First-principles data

Compound; Space group; System; Functional; Remark; Result
WC; P-6m2; solute Ti atoms, chemical potentials bounded by the elemental phases or spontaneous vacancy formation, competing compounds not considered; RPBE on r²SCAN geometries; "the same calculation in r2SCAN missed its lab check; may not be converged with the cell's size; this route is in doubt"; "equilibrium E_a for W-vacancy-assisted diffusion from the ground-state site, W-rich 9.43 eV; equilibrium activation energy Q for diffusion via W vacancies in the C-rich limit, measured from its lowest-energy site 9.03 eV"
a shorted capacitor of polar (Pca21) Hf0.5Zr0.5O2 (111) between Pt(111) electrodes; -; 6 cation planes thick, ordered alloy, fcc Pt strained to fit the film, abrupt single-domain model, polarization counted from cubic fluorite, with 1 O added for each outermost cation at its top interface, polarized toward the top interface; TASK on r²SCAN+rVV10 geometries; "not checked against measurements; an electrode reconstructed; an electrode reconstructed in the reference capacitor"; Φ_n(top interface) − Φ_n(stoichiometric top interface) 1.10 eV
COOH adsorbed on Ir(111) precovered with 1.9 acac per nm²; -; 1.61 nm² cell, acac: acetylacetonate; rev-vdW-DF2; -; "net charge of the adsorbed species by Bader analysis -0.26 e; ΔΦ_ads 0.12 eV; highest harmonic vibrational frequency of the adsorbate 3129 cm-1"
α-cristobalite SiO₂(101) with 4.9 single Si-OH groups per nm²; -; reaction O-H* + SiMe3Cl + NH3 → O-SiMe3* + NH3·HCl (first ligand exchange), periodic surface cell, 1.63 nm²; ωB97M-V//r²SCAN+rVV10 with a CCSD(T) cluster correction; "r2SCAN+rVV10 missed its lab check on barriers; a higher saddle may lie on the way; the saddle covers only a later part of the step; the saddle covers only part of the step"; reverse activation energy from the adsorbed products 1.22 eV